We ran DFT-HSE06 on an O vacancy with added 2 F near the interface of SiO2 on the polar faces of 4H-SiC (0.7 Å into the amorphous SiO2 from interface 2, the C face, (000-1), of 4H-SiC against SiO2) (remark: one site in one model; not checked against measurements) and found that its passivation reaction energy (negative if exothermic) exchanging atoms with F2 molecules (Fermi level at mid-gap of 4H-SiC) is -6.90 eV and its passivation reaction energy (negative if exothermic) from 2 HF, releasing H2 (Fermi level at mid-gap of 4H-SiC) is -1.09 eV. We ran r2SCAN+rVV10 on an O vacancy with added 2 F near the interface of amorphous SiO2 on monolayer MoS2 (1.8 Å into the amorphous SiO2 from interface 1) (remark: one site in one model; not checked against measurements) and found that its passivation reaction energy (negative if exothermic) exchanging atoms with F2 molecules (Fermi level at mid-gap of monolayer MoS2) is -10.46 eV and its passivation reaction energy (negative if exothermic) from 2 HF, releasing H2 (Fermi level at mid-gap of monolayer MoS2) is -4.83 eV. When an O vacancy with added F near the interface of monoclinic HfO2(001) on amorphous SiO2 (0.5 Å into the monoclinic HfO2 from interface 2) is calculated with DFT-r2SCAN (remark: one site in one model; includes a wider rearrangement of the stack; not checked against measurements), the passivation reaction energy (negative if exothermic) exchanging atoms with F2 molecules (Fermi level at mid-gap of monoclinic HfO2) is -5.55 eV and the passivation reaction energy (negative if exothermic) from HF, releasing 1/2 H2 (Fermi level at mid-gap of monoclinic HfO2) is -2.73 eV. When an O vacancy with added 2 F near the interface of La-doped HfO2/SiO2 on Si(001) (0.2 Å into the amorphous HfO2 from interface 2, the first interface of SiO2 with HfO2) is calculated with DFT-r2SCAN (remark: one site in one model; includes a wider rearrangement of the stack; a lower structure may be missing; not checked against measurements), the passivation reaction energy (negative if exothermic) exchanging atoms with F2 molecules (Fermi level at mid-gap of Si) is -8.80 eV and the passivation reaction energy (negative if exothermic) from 2 HF, releasing H2 (Fermi level at mid-gap of Si) is -3.16 eV.